Simulation summary

Crystal, Space group, System, Method, Remark, Result
"hydroxylated α-Al2O3(0001), with 15.3 bridging OH per nm²", -, "band of the skeletal bend at CH bonded to two C (mixed with the C-C stretch of CH bonded to two C; skeletal bend at C bonded to two C and Si; the 2nd highest in wavenumber of 4 such; one mode per cell) at the reacting site after the step O-H* + SiPh(OMe)3 → O-SiPh(OMe)2* + MeOH, 1.4 nm² cell", r2SCAN+rVV10, not checked against measurements; the product may have lower forms, absolute IR intensity A per cell (E-field perpendicular to the surface) 0.7 km/mol
zinc-blende ZnS, F-43m, "Pb on Zn's site, net spin 1 μB at charge +1 and 0 μB at charge 0", DFT (r2SCAN), such values missed their lab check, photoluminescence linewidth at 0 K for recombination of a conduction-band electron with the defect in charge state +1 0.28 eV; 0 K emission peak width (FWHM) for capture of a VBM hole by the 0 charge state 0.24 eV
HfSiO4, I41/amd, "La on Hf's site next to P on Si's site, charge -1, spin 1/2, about C1 symmetry, nucleus: La with 8 O at 2.31 to 2.49 Å, part of the defect, 3.84 Å from the atom with the most spin", hybrid DFT (HSE06), this charge is never the stable one, Voronoi spin population of the atom 0.001 electrons
orthorhombic dimolybdenum carbide (Mo2C), "Pbcn, orthorhombic", "Pd impurity, rich limits from the elemental reference phases or the onset of spontaneous vacancy formation, neglecting secondary compound phases", DFT (r2SCAN), this method missed its lab check, "Q (V_Mo mechanism, equilibrium, Mo-rich, from the most stable site) 4.91 eV; C-rich equilibrium activation enthalpy of diffusion via V_Mo, with its most stable site as the zero of energy 4.65 eV"
Co(acac)2 adsorbed on Al/Co-terminated CoAl(110) precovered with 5.0 CH3 per nm², -, "1.6 nm² cell, acac: acetylacetonate", rev-vdW-DF2, this method missed its lab check on clean surfaces; the program warned about an electronic state; it binds differently on the clean surface, change in adsorption energy relative to the clean surface (positive = weaker binding) 2.20 eV
the aqueous cleavage of the Si-Si bond of Si(SiH3)F2-SiH3 (a cluster model of silicon) by HF2⁻, -, "1 further explicit water, etchant at 1 mol/L, associative path", LC-ωPBE-D3(BJ)/SMD//B3LYP-D4, "this method missed its lab check; no saddle was found, so a constrained structure stands in for it; in ωB97M-V/SMD it lies below a neighboring minimum, so is no barrier from that side; with so few waters the separated reactants lie too high, so the etchant seems too reactive", free energy of TS1 (Si–F formation with H transfer) relative to the isolated reactants at 25 °C 32.2 kJ/mol
4H-silicon carbide, -, "fluorine–boron complex (FC–BSi), 4H polytype, charge +1, spin 1/2, on the hexagonal site of Si and the quasi-cubic site of C, about C1 symmetry, nucleus: Si with 4 C at 1.89 to 1.92 Å, 3.11 Å from the atom with the most spin", PBEsol on HSE06 geometries, this charge is never the stable one; the isotropic part lacks core polarization, A_iso(²⁹Si) -109 MHz; silicon-29 dipolar hyperfine coupling constant (A∥ − A_iso)/2 -0.89 MHz
amorphous indium gallium zinc oxide with an atomic ratio of In:Ga:Zn = 1:3:6, -, "O atom (bonded to 1 Ga and 2 Zn; 3.12 Å from the defect) (the lower in coupling of 2 such) at interstitial H (charge -1; as H on metal; nearest metals Zn at 1.7 Å, Zn at 1.7 Å, Zn at 3.1 Å, Zn at 3.1 Å and Zn at 3.3 Å)", LAK on r2SCAN geometries, such values missed their lab check; a learned potential made the glass; usually not the lowest form at this charge, ¹⁷O quadrupolar coupling constant C_Q 3.56 MHz